Simulation summary

- amorphous HfO2 with 6.7 OH per 100 Å² of surface, reaction [C6H5N]H* + Y(MeCp)3 → [C6H5N]Y(MeCp)2* + MeCpH (Y(MeCp)3 = tris(methylcyclopentadienyl)yttrium) at a full inhibitor layer of aniline (bound by aniline + OH* → C6H6N* + H2O; 4.2 per nm²), less one molecule per cell,, 1.19 nm² supercell, gas pressure 10 Pa: transition-state theory on r²SCAN+rVV10 (remark: not checked against measurements; an unconfirmed saddle; one patch of a glass that a learned potential made; with estimated vibrations) Arrhenius activation energy of the reaction from the adsorbed state (250 °C) 2.20 eV, log10 of the prefactor of the reaction from the adsorbed state in s⁻¹ (250 °C) 11.1, log10 of the rate constant of the reaction from the adsorbed state in s⁻¹ (250 °C) -10.1, log10 of the reverse rate constant in s⁻¹ (250 °C) 4.5, log10 of the reaction probability per collision (250 °C) -19.9
- amorphous SiO2 with 4.1 OH per 100 Å² of surface, reaction O-H* + Hf(NMe2)4 → O-Hf(NMe2)3* + HNMe2 (Hf(NMe2)4 = tetrakis(dimethylamido)hafnium) at a full inhibitor layer of (dimethylamino)dimethyl(octyl)silane (bound by SiMe2(nOct)(NMe2) + H* → SiC10H23* + C2H7N; 2.8 per nm²), 1.45 nm² supercell, gas pressure 10 Pa: transition-state theory on HSE06-D3(BJ)//r²SCAN+rVV10 (remark: not checked against measurements; a higher saddle may lie on the way; an unconfirmed saddle; one patch of a glass that a learned potential made; the slab has a lower form; with estimated vibrations) Arrhenius activation energy of the reaction from the adsorbed state (250 °C) 3.04 eV, log10 of the rate constant of the reaction from the adsorbed state in s⁻¹ (250 °C) -19.4, log10 of the reaction probability per collision (250 °C) -29.9
- TiN(111) covered by a complete O layer continuing the N sublattice, with H on one third of the O atoms, reaction O-H* + MoO2(acac)2 → O-MoO2(acac)* + Hacac (MoO2(acac)2 = bis(acetylacetonato)dioxomolybdenum), 1.62 nm² supercell, gas pressure 10 Pa: transition-state theory on optB88-vdW//r²SCAN+rVV10 (remark: r2SCAN+rVV10 missed its lab check on sticking probabilities; a structure isn't fully relaxed; includes a rearrangement of the surface; other bonds change too; the path was followed in a higher electronic state) Arrhenius activation energy of the reaction from the adsorbed state (250 °C) 1.56 eV, log10 of the rate constant of the reaction from the adsorbed state in s⁻¹ (250 °C) -2.0
- clean (110) facet of W, reaction HfI4 → HfI4* (between the inhibitors) at a full inhibitor layer of (dimethylamino)trimethylsilane (bound by SiMe3(NMe2) → SiC5H14N* + ½ H2; 2.0 per nm²), 1.48 nm² supercell, gas pressure 10 Pa: transition-state theory on optB88-vdW//r²SCAN+rVV10 (remark: not checked against measurements; from a constrained structure, not a true saddle; the inhibitors move aside, over an unknown barrier; the top may be a constrained point on the way into the layer; with estimated vibrations) Arrhenius activation energy of the reaction from the adsorbed state (250 °C) 0.13 eV, log10 of the rate constant of the reaction from the adsorbed state in s⁻¹ (250 °C) 11.2, log10 of the reaction probability per collision (250 °C) -1.6
- clean (111) facet of Cu, reaction AlHMe2 → AlMe2* + H* (AlHMe2 = hydridodimethylaluminium) at a full inhibitor layer of butanethiol (bound by BuSH → C4H9S* + ½ H2; 6.1 per nm²), less one molecule per cell,, 1.48 nm² supercell, gas pressure 10 Pa: transition-state theory on r²SCAN+rVV10 (remark: not checked against measurements; with estimated vibrations) Arrhenius activation energy of the reaction from the adsorbed state (250 °C) 0.32 eV, log10 of the prefactor of the reaction from the adsorbed state in s⁻¹ (250 °C) 13.2, log10 of the rate constant of the reaction from the adsorbed state in s⁻¹ (250 °C) 10.1, log10 of the reverse rate constant in s⁻¹ (250 °C) 9.5, log10 of the reaction probability per collision (250 °C) 0.0
- clean a-Al2O3 surface, reaction Ru(dmbd)(CO)3 → RuC9H10O3* (in which its C bonds to the surface's O; Ru(dmbd)(CO)3 = tricarbonyl(2,3-dimethylbutadiene)ruthenium), 1.11 nm² supercell, gas pressure 10 Pa: transition-state theory on HSE06-D3(BJ)//r²SCAN+rVV10 (remark: r2SCAN+rVV10 missed its lab check on sticking probabilities; one patch of a glass that a learned potential made) Arrhenius activation energy of the reaction from the adsorbed state (250 °C) 0.37 eV, log10 of the rate constant of the reaction from the adsorbed state in s⁻¹ (250 °C) 9.5, log10 of the reverse rate constant in s⁻¹ (250 °C) 7.2, log10 of the forward rate per site in s⁻¹, ignoring the reverse reaction (250 °C) 4.1
- bare Ru(0001), reaction Ru(EtCp)2 → C14H17Ru* + H* (by C-H scission; Ru(EtCp)2 = bis(ethylcyclopentadienyl)ruthenium) at a full inhibitor layer of 1,3-diisopropylimidazol-2-ylidene (bound by IiPr → C9H15N2* + ½ H2; 1.9 per nm²), 1.57 nm² cell, gas at 10 Pa: transition-state theory on rev-vdW-DF2//r²SCAN+rVV10 (remark: not checked against measurements; with estimated vibrations) Arrhenius activation energy of the reaction from the adsorbed state (250 °C) 1.05 eV, log10 of the rate constant of the reaction from the adsorbed state in s⁻¹ (250 °C) 2.7, log10 of the reverse rate constant in s⁻¹ (250 °C) 9.0, log10 of the reaction probability per collision (250 °C) -11.1